Computed values

Q: What does PBEsol give for orthorhombic PbSn₂CdTe₄ [Pmm2]?
A: The atomic volume is 30.7 Å³ per atom.

Q: What does PET-MAD-S 1.6 (machine-learned potential) give for monoclinic LiNaBi₂Se₄ [P2/m]?
A: The isotropic shear modulus μ (Hill approximation) is 23.46 GPa, the Young's modulus E in the Hill approximation is 57.94 GPa, the Hill-averaged Poisson ratio is 0.235, the longitudinal sound speed in the polycrystalline material is 3.314 km/s, the S-wave velocity of the polycrystalline material is 1.951 km/s and the Debye temperature derived from elastic moduli is 218.1 K.